Calculated properties

Formula; Symmetry; Functional; Magnetic moment [Bohr magnetons per atom]
Cu2CdSnO4; P-3m1; DFT (PBEsol); 0.07